Simulation summary

La2InGe2 (P4/mbm), relaxed using the r2SCAN functional by LAK + Boltzmann transport with a constant mean free path (remark: not checked against measurements) → transverse Lorentz-force magnetoresistance Δρ/ρ (mean over three axes, B × MFP = 100 T nm) 1.3 %, transverse Lorentz-force magnetoresistance Δρ/ρ (mean over three axes, B × MFP = 1000 T nm) 31 %, ordinary (orbital) longitudinal magnetoresistance averaged over three axes at a field–mean-free-path product of 100 T nm 0.59 %, ordinary (orbital) longitudinal magnetoresistance averaged over three axes at a field–mean-free-path product of 1000 T nm 15 %
free-standing (001) slab of polar orthorhombic (Pca21) HfO2 with 6 cation layers, polar axis [001], 26 Å² surface cell with 1 × (N substituted for O on the P+ surface, H⁺ adsorbed on the P− surface) by r2SCAN+rVV10 (remark: not checked against measurements) → average metal–oxygen bond distance for O bonded to 2 cations at the positively poled surface 1.97 Å, average Bader charge on O atoms bonded to 2 cations at the positively polarized surface -1.25 e, average metal–oxygen bond distance for O bonded to 4 cations at the positively poled surface 2.20 Å, average Bader charge on O atoms bonded to 4 cations at the positively polarized surface -1.37 e
α-cristobalite SiO2(101) with 4.9 single silanols per nm², etch step (*O)3SiCl + H2O(g) → (*O)3Si(OH) + HCl(g) (H2O replacing Cl), 1.63 nm² cell by HSE06-D3(BJ)//r2SCAN+rVV10 with a CCSD(T) cluster correction (remark: not checked against measurements) → pre-reaction adsorption energy (negative = favorable) -0.73 eV, ΔE_rxn with reactants and products at infinite separation -0.20 eV, ΔE (separated reactants → adsorbed products) -0.56 eV, energy required to desorb the volatile reaction product 0.36 eV
the gas-phase reaction MoHCl3(NCMe)2 → MoCl2(NCMe)2 + HCl, NCMe: acetonitrile by PBE0-D3(BJ) (remark: not checked against measurements) → enthalpy of reaction at 298 K 84.1 kJ/mol, ΔrS(298 K, 1 bar) 163 J/(mol K)
amorphous 1:3:2 indium-gallium-zinc oxide, O atom (neighbours Ga at 1.91 Å (which has 5 O), Zn at 1.94 Å (4 O), Zn at 2.07 Å (4 O), Zn at 2.22 Å (4 O); 3.93 Å from the defect) at an O vacancy (charge 0; the missing O was bonded to 3 In and 1 Ga; nearest metals Ga at 1.7 Å, In at 2.2 Å, In at 2.5 Å, In at 2.6 Å and Zn at 3.1 Å) by r2SCAN with a full core hole (remark: such values missed their lab check; a learned potential made the glass) → E_onset(with defect) − E_onset(without defect) for the same atom's O K-edge absorption 0.15 eV, centre-of-gravity shift of the O K-edge absorption spectrum with respect to the same atom in the defect-free cell -0.17 eV
gas-phase reaction MoO2Br2 + Si(OH)(NH2)3 → MoO2(OSi(NH2)3)Br + HBr, second reactant: a molecular model of a silanol on nitride; surface modeled: silicon nitride by transition-state theory with Eckart tunneling on PBE0-D3(BJ)//ωB97X-D3(BJ) (remark: not checked against measurements; another of the model's groups binds in the highest saddle, which may lie too low) → log10 k at 100 °C (high-pressure limit, k in cm³ molecule⁻¹ s⁻¹) -15.5, log10 k at 200 °C (high-pressure limit, k in cm³ molecule⁻¹ s⁻¹) -15.8, log10 k at 300 °C (high-pressure limit, k in cm³ molecule⁻¹ s⁻¹) -16.0, log10 k at 400 °C (high-pressure limit, k in cm³ molecule⁻¹ s⁻¹) -16.2
second intermediate in the aqueous cleavage of the Si-Si bond of SiH(SiH3)2-SiH3 (a cluster model of silicon) by water (helped by NH3), 3 further explicit waters, etchant at 1 mol/L, associative path; at this point: with the bond broken and a new group on the center by B3LYP-D4/C-PCM → interatomic distance r(Si-Si) for the bond to the departing group 3.995 Å, Si–O bond distance (new bond) 1.674 Å, new bond–leaving group bond angle 53 deg
one adsorbed Ir atom on the bare (10-10) surface of GaN by transition-state theory on PBEsol with r2SCAN+rVV10's prefactor (remark: the same calculation in r2SCAN+rVV10 missed its lab check on barriers; assumes that the spin changes freely along the path) → hop frequency per pathway in the easiest direction at 25 °C 0.024 s⁻¹, hop frequency per pathway in the easiest direction at 100 °C 18 s⁻¹, hop frequency per pathway in the easiest direction at 250 °C 32000 s⁻¹, hop frequency per pathway in the easiest direction at 400 °C 2.1e+06 s⁻¹
otherwise hydrogen-covered silicon (001)-(2×1) surface, reaction PH2C(CH3)3(g) → PHC(CH3)3* + H* (dissociative adsorption) at the two atoms of one dimer (bare Si and bare Si), in-plane supercell area 2.36 nm² by HSE06-D3(BJ)//r2SCAN+rVV10 with a ωB97M-V cluster correction (remark: not checked against measurements) → adsorption energy prior to reaction, negative for binding -1.66 eV, reaction energy ΔE, separated reactants → product -2.70 eV
sub-stoichiometric tetragonal Hf0.75Zr0.25O2 (P42/nmc) with 1.56% uncompensated vacancies on O sites, zero stress, one Hf24Zr8O63 special quasirandom structure (SQS) by r2SCAN+rVV10 → ECN(Hf) 6.6, average length of bonds to Hf 2.138 Å, ECN(Zr) 6.5, average length of bonds to Zr 2.158 Å, ECN(O) 3.3, average length of bonds to O 2.143 Å
aqueous-phase reaction of HF2⁻ with SiH2(SiH3)-SiH3 (Si cluster model) that breaks the Si-Si bond, plus 3 explicit H2O, etchant conc. 1 M, proceeding associatively by ωB97M-V/SMD//B3LYP-D4 (remark: this method missed its lab check; rough, as its top isn't a saddle) → activation free energy at 25 °C (largest rise from the reactants or any earlier minimum) 104.5 kJ/mol, decadic logarithm of the Eyring–Polanyi rate per bond in s⁻¹ at 25 °C with etchant at 1 mol dm⁻³ -5.5, log_10 of the second-order transition-state theory rate constant per bond in M⁻¹ s⁻¹ (25 °C, dilute limit) -5.5
AlN, Be on the Al site adjacent to a vacant Al site, spin-polarized, total moment 1 μB at charge state +1 and 0 μB at charge state 0, not the lowest-energy structure but a metastable one at charge state +1 by HSE06 + one-dimensional multiphonon theory (remark: the same atoms are lower as another defect; may be a broken-symmetry spin state; the spin is unsure; from an extrapolated curve; near or past the s-wave limit, so it only shows fast capture; such values missed their lab check badly, and real capture can be far faster) → direct multiphonon hole capture cross-section at 300 K, charge state 0 1.1e-14 cm², direct multiphonon hole capture cross-section at 150 K, charge state 0 1.2e-14 cm², direct multiphonon hole capture cross-section at 450 K, charge state 0 1.1e-14 cm², direct multiphonon rate coefficient for hole capture at T = 300 K into the defect with initial charge q = 0 9.8e-08 cm³/s, Ea of the hole-capture cross-section σp(T) around 300 K (initial charge state q = 0) 0.00 eV
polar orthorhombic (Pca21) ZrO2 with Mo on 6.25% of the cation sites and compensating vacancies on 3.12% of the cation sites, stress-free, one quasi-random Zr29Mo2O64 cell, single domain, axis 1 the long one and 3 along the polarization as counted from fluorite by GGA-PBEsol (remark: not checked against measurements) → d33 -3.1 pm/V, d31 -8.2 pm/V, d32 -2.8 pm/V, d15 -5.6 pm/V, d24 8.9 pm/V, d33,f piezo coefficient of a clamped thin film (c-axis direction) -6.12 pm/V
the gas-phase dissociation SnHF2 → SnHF + F by B2GP-PLYP-D3(BJ)//ωB97X-D3(BJ) (remark: not checked against measurements) → 0 K bond dissociation energy 3.43 eV
gas-phase dissociation Si(OMe)2(OEt)⁻ → Si(OMe)(OEt)⁻ + OCH3 by ωB97M-V//ωB97X-D3(BJ) (remark: not checked against measurements) → ΔE of dissociation at 0 K 4.48 eV
Al(C2H5)2F(ads) → Al(C2H5)F(ads) + C2H5(ads) on Al3Ta(110) with Al termination by r2SCAN+rVV10//rev-vdW-DF2 (remark: the same calculation in rev-vdW-DF2 missed its lab check; the top lies below the separated reactants or products) → activation energy from the adsorbed reactant 0.09 eV, transition-state energy referenced to the vapour-phase reactant -1.91 eV